First-principles data

Calculations on the reaction BCl* → B* + Cl* (decomposition of an adsorbed fragment; the group's Cl moves to a surface Ge atom that is two bonds from its site) bridging the two atoms of one dimer (Ge and Ge) on otherwise bare Ge(001)-(2×1) (2.56 nm² supercell) with rev-vdW-DF2//r2SCAN+rVV10 (remark: not checked against measurements) yield a reaction energy (ΔE_rxn) of 0.09 eV.
Calculations on the etch step (*Si)SiF3 + F2(g) → *SiF + SiF4(g) (F2 breaking the last Si-Si back bond; once the site has reacted with 2 F2) on Si(110), with one F on each top Si atom (1.25 nm² cell) with rev-vdW-DF2//r2SCAN+rVV10 (remark: not checked against measurements; may include the relief of strain in an etched pit) yield an E(separated products) − E(separated reactants) of -8.66 eV.
With RPBE//rev-vdW-DF2, we obtain for the dissociation of adsorbed NH3 into adsorbed NH2 and H on C2H5-precovered Ru(0001) (5.9 C2H5 per nm²) (supercell area of 1.02 nm²) (remark: not checked against measurements) a reaction energy for separately adsorbed reactants and products of 0.06 eV.
Calculations on the elementary step Si3H8* → SiH3SiH2SiH2* + H* on CoSi(100) (Co/Si termination, Si precoverage 13.7 nm⁻²) (supercell area of 1.17 nm²) with optB88-vdW//rev-vdW-DF2 (remark: not checked against measurements) yield a reaction energy for separately adsorbed reactants and products of -1.06 eV.
With RPBE//r2SCAN+rVV10, we obtain for the ligand transfer F* + TiCl4 → Cl* + TiFCl3, which hands Cl to a top Al atom (originally bonded to 3 O and 3 F; already with 1 Cl in place of as many F) on fluorinated (0001)-oriented alpha-phase Al2O3, fluorine areal density 15.3×10¹⁴ cm⁻² (1.37 nm² supercell) (remark: not checked against measurements; a surface atom is also pulled from its site) a reaction energy to the adsorbed products, referenced to the separated reactants, excluding desorption of 1.58 eV.
With RPBE//rev-vdW-DF2, we obtain for the dissociation of adsorbed CH3CH2I into adsorbed CH2CH2I and H on CH2CHCH2-precovered Ir(111) (2.9 CH2CHCH2 per nm²) (supercell area of 1.03 nm²) (remark: not checked against measurements; the layer rearranges into a higher form than its reference, and a lower one may exist) a reaction energy for separately adsorbed reactants and products of 0.67 eV.
Calculations on the reaction Al(CH3)Cl* → Al(CH3)* + Cl* on Ni(111) with optB88-vdW//rev-vdW-DF2 (remark: this method puts whole depositions too far uphill) yield a reaction energy for separately adsorbed reactants and products of -0.15 eV.
Calculations on the reaction Pt(CH3)3(Cp)* → Pt(CH3)3* + (Cp)* on Pt(111) with RPBE//rev-vdW-DF2 (remark: this method puts whole depositions too far uphill) yield a reaction energy for separately adsorbed reactants and products of -1.78 eV.
With optB88-vdW//rev-vdW-DF2, we obtain for SiCl3I(ads) → SiCl3(ads) + I(ads) on Si-terminated Mo5Si3(110) (remark: not checked against measurements) a reaction energy for separately adsorbed reactants and products of -1.86 eV.
Calculations on the reaction Al(CH3)* → Al* + CH3* on Al-terminated γ-TiAl(110) precovered with 15.3 Al per nm² (supercell area of 1.37 nm²) with optB88-vdW//rev-vdW-DF2 (remark: this method puts whole depositions too far uphill) yield a reaction energy for separately adsorbed reactants and products of -0.04 eV.
Calculations on the ligand transfer O* + CCl4 → O-CCl3* + Cl*, which hands Cl to a top Y atom (originally bonded to 5 O) on clean Y2O3(111) slab with the bixbyite structure (1.94 nm² supercell) with r2SCAN+rVV10 (remark: not checked against measurements; the ligand ends on another atom) yield a ΔE from the separated reactants to the product of -4.30 eV.
Calculations on the reaction SiH3CH3* → CH3* + SiH3* on Si-terminated IrSi(011) (axes b < a < c) precovered with 4.4 PF3 per nm² (supercell area of 1.57 nm²) with r2SCAN+rVV10//rev-vdW-DF2 (remark: not checked against measurements; an adsorbed state may be short-lived) yield a reaction energy for separately adsorbed reactants and products of -0.91 eV.